MnCoGeO4 in C2/m by r2SCAN → net magnetic moment μ 0.0 μB per atom